Fe5Sn (space group Cmmm, No. 65), on the lattice of Fe5Ge
functional: WC
average DOS within approximately ±0.2 eV of the Fermi level: 1.016 states/eV per atom
spin polarization near the Fermi level: -25.45 %
maximum spin magnetic moment on a single atom: 2.367 μ_B

Ca2IrO4 (space group I4/mmm, No. 139)
functional: BEEF-vdW
average DOS within approximately ±0.2 eV of the Fermi level: 0.558 states/eV per atom
polycrystalline shear modulus in the Voigt-Reuss-Hill approximation: 50.71 GPa
Hill-averaged Young's modulus: 135.8 GPa
C11: 222.0 GPa
C12: 138.1 GPa
C13: 70.67 GPa

CoCu8Fe (space group Cmmm, No. 65)
functional: DFT (r2SCAN)
average DOS within approximately ±0.2 eV of the Fermi level: 0.411 states/eV per atom
spin polarization near the Fermi level: -33.43 %
maximum spin magnetic moment on a single atom: 3.036 μ_B

InTi3 (space group Cmcm, No. 63)
functional: BEEF-vdW
remark: doubtful: the average over energy may be far from the value at the Fermi level itself, and can even change the other way
average DOS within approximately ±0.2 eV of the Fermi level: 1.004 states/eV per atom